Simulation summary

With r²SCAN+rVV10, we obtain for the reaction [C4H9O3P]H* + RuCp2 → [C4H9O3P]Ru(C5H5)* + CpH (RuCp2 = bis(cyclopentadienyl)ruthenium) at a full inhibitor layer of butylphosphonic acid (bound by BuPO3H2 → PC4H10O3* + ½ H2; 5.6 per nm²), less one molecule per cell, on clean TiN(100) surface (surface cell area 1.78 nm²) a transition-state Bader charge of the reacting O atom of -1.48 e, a transition-state Bader charge of the reacting H atom of 0.40 e, a transition-state Bader charge of the reacting Ru atom of 0.70 e and a transition-state Bader charge of the reacting C atom of -0.24 e.

Calculations on an ordered monolayer of the thiol C10H5F17S (R-SH → RS* + ½ H2, R = 1H,1H,2H,2H-perfluorodecyl) on Ta(110) (clean surface) (surface density 3.26 molecules per nm², 1 in each cell) with BEEF-vdW on rev-vdW-DF2 geometries (remark: not checked against measurements) yield a reaction energy per molecule relative to the uncoated surface and gas-phase molecules (negative = favorable) of -3.50 eV and a work function of the bare surface of 4.99 eV.

Calculations on the perovskite polymorph of LaAlO3 ((001) film at +3% biaxial strain, space group Imma, pseudocubic axes a ≤ b, single domain at 0 K and fixed strain) with r²SCAN+rVV10 with PBEsol's Born charges and ε∞ (remark: not checked against measurements) yield a large-signal out-of-plane permittivity over ±1 MV/cm of 23.5, a through-thickness polarization induced by a 1 MV/cm field of 2.00 μC/cm² and an ESD (1 MV/cm, field normal to film) of 1.00 J/cm³.

With DD-PBE0, we obtain for the O-site F dopant in amorphous InGaZnO (In/Ga/Zn = 3/1/1) (O site with initial bond lengths O–Zn = 1.96, 2.06, 2.14 Å and O–In = 2.08 Å) (remark: a learned potential made the glass; not checked against measurements; one site in one model) an O vacancy filling energy relative to ½F2 (q = 0 empty, q = +1 filled, E_F at the CBM, negative if exothermic) of -4.12 eV and an O vacancy filling energy relative to ½F2 (q = +2 empty, q = +1 filled, E_F at the CBM, negative if exothermic) of -4.68 eV.

Calculations on a C atom (bonded to O and Mo, and to Ni of the surface) of intact adsorbed Mo(CO)6 on clean NiSi(010) slab (Miller indices referred to the Pnma cell with b shortest) (coverage 0.89 × 10¹⁴ cm⁻²) with r²SCAN ΔSCF on r²SCAN+rVV10 geometries (remark: its lab check passed, but had no case like this; the thin slab distorts; the surface is metastable, as it has a lower form; at best metastable, as a reacted form is lower; a bond of the surface opens) yield a C 1s BE (vs. E_F, one-point calibration to experiment) of 285.30 eV.

With HSE06 on r²SCAN geometries, we obtain for an In atom (neighbours O at 2.02, 2.08, 2.10 and 2.12 Å; nearest metal Zn at 2.88 Å; 2.63 Å from the defect) at an O vacancy (charge +1; the missing O was bonded to 1 In and 3 Zn; nearest metals Zn at 1.9 Å, Zn at 1.9 Å, Zn at 2.5 Å, In at 2.6 Å and In at 3.3 Å) in amorphous indium zinc oxide with an atomic In:Zn ratio of 1:3 (remark: a learned potential made the glass; it may ionize in a larger cell; this form is never the stable one in HSE06) an atomic s spin population ρ_s in the PAW sphere of 0.004 electrons, a p-orbital spin population in the atom's PAW sphere of -0.001 electrons and a d-orbital spin population in the atom's PAW sphere of 0.001 electrons.

Calculations on Ni(iPr-dad)2 adsorbed on Si-terminated NiSi2(111) (iPr-dad: 1,4-diisopropyl-1,4-diazabutadiene) with detailed balance with unit sticking on rev-vdW-DF2 (remark: this method missed its lab check on binding energies) yield a common logarithm of the desorption rate coefficient k_des in s⁻¹ at 200 °C of 5.9, a common logarithm of the desorption rate coefficient k_des in s⁻¹ at 300 °C of 8.1 and a common logarithm of the desorption rate coefficient k_des in s⁻¹ at 400 °C of 9.6.

With PBE0-D3(BJ), we obtain for the gas-phase reaction Pt(CO)2 → Pt(CO) + CO (remark: not checked against measurements) a bond dissociation enthalpy (BDE) at 298 K of 213.6 kJ/mol and a reaction entropy at a temperature of 298 K and a pressure of 1 bar of 137 J/(mol K).

Calculations on gaseous ZnCl2(NH3)⁺ (doublet, cation of: amminedichlorozinc) with ωB97X-D3(BJ) yield a stockholder (Hirshfeld) charge on Zn of 0.62 e, a Hirshfeld charge on each Cl atom of -0.02 e, an ammine ligand charge (Hirshfeld) of 0.43 e, a spin population (Hirshfeld) of the zinc atom of 0.01, a Hirshfeld spin population ρ_spin of each Cl of 0.49 and a Hirshfeld spin population ρ_s(NH₃) of 0.00.

Calculations on the gas-phase reaction GaF3(PH3) → GaF3 + PH3 with PBE0-D3(BJ) (remark: this method missed its lab check) yield a bond dissociation enthalpy (BDE) at 298 K of 88.1 kJ/mol and a reaction entropy at a temperature of 298 K and a pressure of 1 bar of 131 J/(mol K).

Calculations on the complex between the products SiCl2(CH3)(CH2CH2CH3) and SiCl(OSiH3)3 of the gas-phase reaction of SiCl3(CH2CH2CH3) with Si(CH3)(OSiH3)3 (singlet; second reactant: a molecular model of a methyl; surface modeled: a low-k organosilicate) with ωB97X-D3(BJ) yield an entropy minus the summed entropies of the isolated reactants, all at 1 bar and 298 K of -176.9 J/(mol K) and a net charge of the first reactant fragment from Hirshfeld population analysis of 0.02 e.

With r²SCAN+rVV10, we obtain for the reaction O-H* + AlMe2Cl → O-AlMeCl* + CH4 (first ligand exchange) on hydroxylated α-Al2O3(0001) surface (15.3 bridging OH nm⁻²) (1.37 nm² supercell) a bond distance of the new Al-O bond in the product state of 1.74 Å.

With HSE06 ΔSCF on r²SCAN+rVV10 geometries, we obtain for a C atom (in C5H9O2; bonded to 2 O and C) of reacted tBuCOOH (split into C5H9O2 (on Si) and H (on O)) on dried amorphous SiO2, with strained, exposed Si and 1.4 free OH per nm² (coverage 0.69 per nm²) (remark: its lab check passed, but had no case like this; one small patch, and a learned potential made the glass; the surface is metastable, as it has a lower form; other products may be lower; less sure, as electrons probably drifted into a level that the hole pulls down) a BE(C 1s) relative to E_vac of the surface prior to adsorption (single-line experimental calibration) of 295.03 eV.

With HSE06, we obtain for a dangling-bond center P2O≡In• near the interface between Al2O3 and an In-terminated InP(001) substrate (depth 0.4 Å in InP from interface 1, upper cation-terminated InP(001)/Al2O3 interface) (remark: one site in one model; includes a wider rearrangement of the stack; this method failed its lab check on Si and SiC; includes rebonding) a vertical charge transition level above the InP VBM (charge 0 → +1) of 0.51 eV, a Franck-Condon shift in the final state of the 0 → +1 charge transition of 0.81 eV and a mass-weighted distortion ΔQ (+1/0) of 15.9 amu^½ Å.

Calculations on the gas-phase dissociative ionization e⁻ + ZnBr → Zn + Br⁺ + 2 e⁻ with CCSD(T)//ωB97X-D3(BJ) (remark: not checked against measurements) yield a thermochemical onset at 0 K of 13.28 eV.

Calculations on the reaction Me-amd* + O* → CH3NC(CH3)NCH2* + OH* on Ru(0001) (Me-amd: N,N'-dimethylacetamidinate) with RPBE//rev-vdW-DF2 yield a ΔE‡ from the separately adsorbed reactants of 1.41 eV.

With PBEsol on HSE06 geometries, we obtain for an O vacancy with added 2 H (charge +4; 0.9 Å into the amorphous SiO2 from the interface; nearest its centre are H at 1.0 Å, O at 1.5 Å and O at 1.8 Å) in a stack of amorphous SiO2 with a monoclinic HfO2(001) overlayer (remark: atoms' shifts narrowly missed their lab check; one small model of the interface; includes a wider rearrangement of the stack; atoms move off their sites; the passivant doesn't stay bonded at the defect; the defect has rebonded away from its first site) a defect-induced initial-state O 1s core-level shift for one atom 3.0 Å from the defect center of 0.99 eV, a defect-induced initial-state Si 2p core-level shift for one atom 3.3 Å from the defect center of 0.44 eV, a defect-induced initial-state Si 2p core-level shift for one atom 3.4 Å from the defect center of 1.09 eV, a defect-induced initial-state O 1s core-level shift for one atom 3.4 Å from the defect center of 0.57 eV, a defect-induced initial-state O 1s core-level shift for one atom 3.6 Å from the defect center of 3.80 eV and a defect-induced initial-state Hf 4f core-level shift for one atom 3.7 Å from the defect center of 1.05 eV.

Calculations on an O atom (bonded to 3 In; 2.52 Å from the defect) at an O vacancy holding one H (charge +1; as H on metal; the missing O was bonded to 4 In; nearest metals In at 1.8 Å, In at 2.6 Å, In at 2.6 Å, In at 3.6 Å and In at 3.6 Å) in amorphous-phase In2O3 with r²SCAN (remark: not checked against measurements; a learned potential made the glass; includes a lasting rearrangement of the glass; without the cell's charged background, about 0.2 eV higher per unit of positive charge; with the core hole its sign may differ) yield an initial-state O 1s core-level binding energy shift relative to the O average in the defect-free film of -0.15 eV and an O 1s binding energy shift without final-state effects, relative to the same atom in the absence of the defect of 0.16 eV.

With ωB97M-V//ωB97X-D3(BJ), we obtain for the gas-phase dissociative ionization e⁻ + Ir(allyl)2 → Ir(allyl) + allyl⁺ + 2 e⁻ (remark: not checked against measurements) a thermochemical onset at 0 K of 11.70 eV.

With HSE06, we obtain for interstitial H near the interface of Al2O3 on GaN(0001) (2.5 Å into the GaN from interface 1, the Ga face, (0001), of GaN against Al2O3, bonded to 1 N at charge +1, bonded to 2 Ga at charge -1) (remark: one site in one model; its depth differs with its charge; this method missed its lab check; includes rebonding) a mass-weighted distortion ΔQ (+1/-1) of 10.3 amu^½ Å.

With PBEsol on HSE06 geometries, we obtain for arsenic substituting for nitrogen in β-Si3N4 (charge -3, spin 1/2, on the N site with 3 Si at a mean 1.74 Å, about C1 symmetry, nucleus: Si with 3 N at 1.86 to 1.88 Å, 2.67 Å from the atom with the most spin) (remark: this charge is never the stable one; the isotropic part lacks core polarization) an isotropic ²⁹Si hyperfine parameter A_iso of -7.31 MHz and an anisotropic ²⁹Si hyperfine constant b (A∥ = a + 2b) of -11.2 MHz.

With harmonic transition-state theory on r²SCAN+rVV10//rev-vdW-DF2, we obtain for NH2N* → NH2* + N* on Ir(111) (remark: the same calculation in rev-vdW-DF2 missed its lab check on barriers) a log10(k_f/s⁻¹) at 200 °C of 6.8, a log10(k_f/s⁻¹) at 300 °C of 7.8, a log10(k_f/s⁻¹) at 400 °C of 8.6 and a log10 of the site-normalized backward rate constant in s⁻¹ at unit coverages, 300 °C of -2.5.

Calculations on a silicon vacancy in hexagonal NbSi2 (#180) with r²SCAN (remark: this method missed its lab check on diffusion in compounds) yield a basal-plane migration energy of 0.48 eV, an E_a for diffusion in the a–b plane, formation energy included, stoichiometric material at 300 °C of 2.89 eV, a c-axis migration barrier of 0.86 eV and an activation energy for diffusion along c (formation + migration), stoichiometric crystal at 300 °C of 3.27 eV.

With r²SCAN+rVV10, we obtain for a shorted capacitor of polar (Pca21) HfO2 (001) between Co-ended CoSi2(001) electrodes (8 cation planes thick, fluorite-type CoSi2 strained to fit the film, abrupt single-domain model, polarization counted from cubic fluorite, at the interface that the polarization points away from) (remark: not checked against measurements; the electrode is strained by up to 5.6%) a film–electrode spacing, measured from the outermost cations to the first electrode plane of 2.42 Å, a buckling of the first electrode layer of 0.00 Å, a total Bader charge in the interface-side half of the electrode slab of 2.99 e/nm², a mean Bader charge on the outermost oxygen atoms of the film of -1.25 e and a z(outermost O) − z(outermost cations) in the film (z pointing outward) of 1.26 Å.

With LC-ωPBE-D3(BJ)/SMD//B3LYP-D4, we obtain for the aqueous cleavage of the Ge-N bond of Ge(OH)3-NHGeH3 (a cluster model of germanium oxynitride) by F⁻ (3 further explicit waters, etchant at 1 mol/L, associative path) (remark: this method missed its lab check; the change with temperature is unreliable) a log10 of the Eyring rate constant per bond (s⁻¹) at 80 °C and 1 M etchant of 2.8.

With r²SCAN, we obtain for GaN (wurtzite), Ca content 16.7% and Hf content 16.7% of cation sites ((0001) thin film under +2% biaxial strain, one quasirandom Ga32Ca8Hf8N48 supercell, monodomain state) (remark: not checked against measurements) a second-order elastic constant C11 of 227 GPa, a second-order elastic constant C12 of 106 GPa, a second-order elastic constant C13 of 99 GPa, a second-order elastic constant C33 of 190 GPa and a second-order elastic constant C44 of 75 GPa.

Calculations on the ScCl + O⁻ channel of DEA to gaseous ScOCl with r²SCAN-D4//ωB97X-D3(BJ) (remark: not checked against measurements; a ground state's spin is unsure) yield a thermochemical onset at 0 K of 5.76 eV.

Calculations on fcc rhodium(001) / fcc iridium(001) (from bottom to top, strain no more than 0.6%, close-packed rows aligned) with PBEsol + Landauer transport (remark: the same calculation in r2SCAN missed its lab check; an idealized interface) yield an areal resistance of 0.0625 fΩ m², a ⟨R⟩ for electrons impinging from the bottom Rh lead of 16.8 %, an electron reflection coefficient R (mean), top Ir side incidence of 7.31 % and an area-normalized Landauer conductance of 1.928 ×10¹⁵ S/m².

Calculations on H2O* + Cl* -> HCl* + OH* on Ni (111) with r²SCAN+rVV10//rev-vdW-DF2 (remark: not checked against measurements) yield a Δ_rE for separately adsorbed species of 1.23 eV.

With PBEsol + Boltzmann transport, we obtain for RhAl(111)-Al (CsCl prototype), flat clean surface (primitive in-plane cell) (remark: the same calculation in r2SCAN missed its lab check on pure metals) a non-specularity 1 − p of electron scattering (0 if specular) of 0.523, a surface-scattering contribution to the resistivity–thickness product per surface, thick-film limit of 14.52 μΩ cm nm, a non-specularity 1 − p of electron scattering, unrelaxed geometry (0 if specular) of 0.522 and an excess resistivity × film thickness per surface, thick-film limit, assuming completely diffuse surface scattering of 27.78 μΩ cm nm.

With PBE0-D3(BJ)//ωB97X-D3(BJ), we obtain for the gas-phase abstraction GeCl2 + H → GeCl + HCl a Δ_rH(298 K) of -17.2 kJ/mol.

Calculations on lithium at an interstitial site in wurtzite ZnO (lowest-energy structure taken separately for each charge) with r²SCAN (remark: not checked against measurements) yield a minimum principal component of the elastic dipole tensor, charge state +1, Fermi level at the valence band maximum (positive for expansion) of 5.2 eV, an intermediate principal value of the force dipole tensor (elastic dipole, positive for dilation of the crystal) in the +1 charge state, E_F at the valence band top of 6.3 eV and an elastic dipole tensor, max. principal value (q = +1, E_F at VBM, > 0 for expansion) of 6.3 eV.